Simulation summary

According to r²SCAN+rVV10, K8P2S (space group Immm) has a mean electron effective mass of 0.26 electron masses.
At the DFT (r2SCAN) level, K3PO4·7H2O (space group P21, No. 4) shows a mean electron effective mass of 0.53 electron masses.